## amorphous SiO2 film surface with an areal OH density of 4.1/nm², reaction O-[C3H9Si]* + WF6 → O-WF5* + [C3H9Si]F at a full inhibitor layer of (dimethylamino)trimethylsilane (bound by SiMe3(NMe2) + H* → SiC3H9* + C2H7N; 2.8 per nm²), 1.45 nm² cell
optB88-vdW//r²SCAN+rVV10 results
remark: not checked against measurements; one patch of a glass that a learned potential made; the slab has a lower form
saddle-point energy relative to the isolated reactants: 1.21 eV
barrier height measured from the adsorbed state: 1.65 eV
ΔE, separated reactants → adsorbed products: -0.32 eV
reaction energy including product desorption, relative to the separated reactants: -0.22 eV

## bare monoclinic WO3(001) substrate, ordered monolayer of the phosphonic acid C10H6F17O3P (R-PO(OH)2 → RPO3H* + H*, R = 1H,1H,2H,2H-perfluorodecyl, H* on a surface anion)
rev-vdW-DF2 results
remark: this kind of calculation missed its lab check; at one density or more, protons moved, so the layer isn't quite the equation's product
most favorable packing density by energy per molecule (1.84 or 3.69): 1.84 molecules/nm²

## CoSi2 (Fm-3m), fluorite-type structure, under a constant hydrostatic pressure of 8 GPa, in tension along [100], other stresses relaxed, stress and strain counted from the hydrostatic state
DFT (r2SCAN) results
remark: run without spin, though a magnetic state lies lower at the highest stress
d(Si–Si) (most elongated Si–Si bond, tensile strain ε = 12.5%): 2.952 Å

## the Σ89 (850)[001] symmetric tilt grain boundary in fcc Ir
DFT (r2SCAN) results
remark: not checked against measurements
interfacial work of separation: 4.59 J m⁻²

## free pair of neutral phosphorus and titanium atoms, lowest electronic state found, spin-unrestricted
scalar-relativistic r²SCAN results
expectation value of S² at a separation of 0.45 Å: 0.76
expectation value of S² at a separation of 0.5 Å: 0.76
expectation value of S² at a separation of 0.6 Å: 1.53
expectation value of S² at a separation of 0.7 Å: 3.76
expectation value of S² at a separation of 0.8 Å: 1.59
expectation value of S² at a separation of 0.9 Å: 3.76

## LaSi2 (I41/amd), off-center Cl on the La site
PBEsol + defect scattering theory results
remark: not checked against measurements; another form has nearly the same energy
Tr(Δρ0)/(3c) (c → 0): 20.9 μΩ cm per at.%

## a shorted capacitor of wurtzite Al0.67Sc0.33N (0001) between Ru(0001) electrodes, 6 cation planes thick, ordered alloy with zigzag chains of the rarer cation, hcp Ru strained to fit the film, abrupt single-domain model, planes counted from the interface that the polarization points away from
r²SCAN+rVV10 results
remark: not checked against measurements
DOS at the Fermi level in cation layer 1: 0.027 per eV per cation
DOS at the Fermi level in cation layer 2: 0.0027 per eV per cation
DOS at the Fermi level in cation layer 3: 0.00064 per eV per cation
DOS at the Fermi level in cation layer 4: 0.0013 per eV per cation
DOS at the Fermi level in cation layer 5: 0.013 per eV per cation
DOS at the Fermi level in cation layer 6: 0.050 per eV per cation

## monoclinic HfO2 (P21/c), La–H defect pair (La_Hf–H_i), net spin 2 μB at charge +2 and 1 μB at charge +1
HISS + one-dimensional multiphonon theory with HSE06 coupling results
remark: the same atoms are lower as another defect; the host also self-traps holes; from an extrapolated curve; such values missed their lab check badly, and real capture can be far faster
direct NMP hole capture cross section, 300 K, charge state +1: 2.1e-17 cm²

## ZrO2 (polar orthorhombic, No. 29) doped with Lu and Ta on 6.25% and 6.25% of the cation sites respectively, stress-free, one quasi-random Zr28Lu2Ta2O64 cell
hybrid DFT (HSE06) results
remark: not checked against measurements
bulk modulus (Voigt–Reuss–Hill average): 204 GPa
modulus of rigidity (Hill average): 107 GPa

## alpha-quartz GeO2, substitutional Ru impurity at the Ge site (RuGe), in the growth that favours it most, with chemical potentials relative to the elements of 0 eV for Ru and -1.69 eV for Ge
r²SCAN with HSE06 band edges results
remark: not checked against measurements
formation energy at the VBM for charge state +2: -1.82 eV
formation energy at the VBM for charge state +1: -0.14 eV
formation energy at the VBM for charge state 0: 2.83 eV
formation energy at the VBM for charge state -1: 7.63 eV
formation energy at the VBM for charge state -2: 12.65 eV
defect formation energy E^f for a mid-gap Fermi level: 2.60 eV

## first transition state for cleavage of the Si–O bond in the SiO2 cluster model Si(OH)3-OSiF3 by HF2⁻ in aqueous solution, 3 further explicit waters, etchant at 1 mol/L, associative path; at this point: Si-F forms
ωB97M-V/SMD//B3LYP-D4 results
Wiberg index of the scissile Si–O bond to the leaving group: 0.58
IAO charge on the central Si atom: 1.92 e
partial charge on the leaving oxygen from intrinsic atomic orbital analysis: -1.03 e
Si-F Wiberg bond order (forming bond): 0.17

## magnesium-doped ZrO2, monoclinic P21/c polymorph, 6.25% cation-site substitution, 3.12% of O sites vacant as compensation, stress-free, one quasi-random Zr30Mg2O62 cell
r²SCAN+rVV10 results
lattice angle β: 99.2 degrees
cell volume normalized per cation site: 34.93 Å³

## monoclinic ZrO2 (P21/c), substitutional Cl impurity at the O site (ClO), in its lowest form at each charge
DD-r²SCAN results
remark: the supercell may bias an open shell's anisotropy; not checked against measurements
minimum principal component of the elastic dipole tensor for q = 0 (positive = expansive): 1.4 eV
intermediate eigenvalue of the elastic dipole tensor in charge state 0 (positive for lattice expansion): 6.6 eV
maximum eigenvalue of the elastic dipole tensor Pij for q = 0 (positive = expansive): 20.0 eV

## W in place of one Ti atom 2.2 Å below the TiN(100) surface
r²SCAN+rVV10 on rescaled rev-vdW-DF2 geometries results
remark: the same calculation in rev-vdW-DF2 missed its lab check on pure metals
substitution energy of W for Ti relative to bulk W and bulk Ti: 3.74 eV
energy change on moving the impurity to this site from an equivalent site 4.2 Å below the surface: -0.20 eV

## gas-phase dissociative ionization e⁻ + Nb(NtBu)(OH) → Nb(NtBu) + OH⁺ + 2 e⁻
B2GP-PLYP-D3(BJ)//ωB97X-D3(BJ) results
remark: not checked against measurements; a ground state's spin is unsure
thermodynamic energy threshold E_thr at 0 K: 17.82 eV

## amorphous 1:2:1 indium-gallium-zinc oxide, O atom (bonded to 1 Ga and 2 Zn; to 1 In, 1 Ga and 1 Zn without the defect; 3.86 Å from the defect) at interstitial H (charge -1; as a hydroxyl; nearest metals In at 2.5 Å, In at 2.6 Å, In at 2.6 Å, Ga at 2.9 Å and In at 3.0 Å)
LAK on r²SCAN geometries results
remark: such values missed their lab check; a learned potential made the glass; it may ionize in a larger cell; metals trap two of the electrons, and in HSE06 such forms are almost never as stable as charge +1; includes a lasting rearrangement of the glass
oxygen-17 quadrupolar coupling C_Q: 5.20 MHz